Computed values

Q: What does DFT (PBEsol) give for the band of the skeletal bend at CH bonded to two C and O (mixed with the skeletal bend at Hf bonded to five O; the lower in wavenumber of 2 such; one mode per cell) at the reacting site after the step O-H* + Hf(OiPr)4 → O-Hf(OiPr)3* + iPrOH on α-cristobalite SiO2(101) slab bearing 4.9 single silanols (≡Si-OH) per square nanometer of surface (computational cell 1.6 nm² in area) (remark: such values missed their lab check in r2SCAN+rVV10; another conformer than in r2SCAN+rVV10; the product may have lower forms)?
A: The harmonic frequency ω is 312 cm^-1.